Computed values

[HSE06] Sr₄N₂HBr in R3̄m: calculated direct band gap = 2.90 eV, calculated E_g^SOC = 2.89 eV
[r2SCAN] CrRh5Cu2 in I4/mmm: CIELAB lightness L* = 88, a* coordinate in CIELAB color space = 1, CIELAB b* (+ yellow, − blue) = 2, CIE 1976 a,b chroma = 2
[r2SCAN] Rh₂CaSb₂ in P4/nmm: cell volume per atom = 21 Å³ per atom
[r2SCAN] Ta₄TiBa₃O₁₅ in Pc: B = 163 GPa
[r2SCAN] SrAsO₃ in Cm: conduction-band effective mass at 6° from the normal to the (001) plane = 0.80 mₑ, electron effective mass at 6° from the a axis = 1.7 mₑ, effective electron mass in the b direction = 4.0 mₑ
[r²SCAN+rVV10] Rb2CaPaS4 in P2/m: average Rb Bader charge = 0.80 e, average Ca Bader charge = 1.52 e, average Pa Bader charge = 2.24 e, average S Bader charge = -1.34 e
[r2SCAN] AgSrBa₄ in P2₁/m: partial DOS of Ba 5d states at E_F per eV and Ba atom = 0.76, partial DOS of Sr 4d states at E_F per eV and Sr atom = 0.60, partial DOS of Ag 4d states at E_F per eV and Ag atom = 0.026
[r2SCAN] TaCuGa in Amm2: Im ε_inter at ħω = 3 eV = 14, Im ε_inter at ħω = 5 eV = 12
[r2SCAN] GdOF in P4/nmm: ab-plane effective electron mass = 6.1 mₑ, electron effective mass along the c axis = 4.8 mₑ
[r2SCAN] ZnIrMg₂Ba in P4/mmm: CIELAB lightness L* = 68, a* coordinate in CIELAB color space = -1, CIELAB b* (+ yellow, − blue) = -4, CIE 1976 a,b chroma = 4
[r2SCAN] CaY2Al in Immm: CIELAB lightness L* = 76, a* coordinate in CIELAB color space = 3, CIELAB b* (+ yellow, − blue) = -5, CIE 1976 a,b chroma = 6
[r2SCAN] Zn₂Cu₄MnSc in P4/mmm: worst-axis ρ_0λ = 21.3 ×10⁻¹⁶ Ω m²
[r²SCAN+rVV10] GaBa₂Te₄ in P2₁/m: elastic shear modulus = 15.4 GPa, E = 39.4 GPa, Poisson's ratio σ = 0.28, density = 5.58 g cm⁻³, B = 28.9 GPa, elastic anisotropy index Aᵁ = 1.7
[r²SCAN+rVV10] ScBa₃P₃ in P2₁/c: E_hull = 5 meV/atom, cohesive energy of the solid = 4.46 eV/atom, density = 3.99 g cm⁻³
[r2SCAN] Rb2NaTlF6 in Fm-3m: E_form = -2.7 eV/atom
[r2SCAN] AuLa₃C in C2/m: normalized first moment of the occupied C 2p projected density of states about E_F = -1.77 eV